According to DFT (r2SCAN), LuOs3B2 (space group P6/mmm, hexagonal) (r2SCAN-relaxed structure) has a v_F (Fermi-surface average) of 5.15 ×10⁵ m/s.